At the DFT-LDA level, an SnS-type monolayer of SnS at the transition state of uniform polarization reversal (doped by two symmetric gates, carriers at 300 K, atoms held fixed) (remark: not checked against measurements) shows an electronic free energy relative to its polar form with 10×10¹³ holes per cm² of -0.5 meV per 4-atom cell, an electronic free energy relative to its polar form with 3×10¹³ holes per cm² of -0.28 meV per 4-atom cell, an electronic free energy relative to its polar form with 1×10¹³ holes per cm² of 0.28 meV per 4-atom cell, an electronic free energy relative to its polar form with no carriers of 0.73 meV per 4-atom cell, an electronic free energy relative to its polar form with 1×10¹³ electrons per cm² of 0.9 meV per 4-atom cell and an electronic free energy relative to its polar form with 3×10¹³ electrons per cm² of 1.24 meV per 4-atom cell.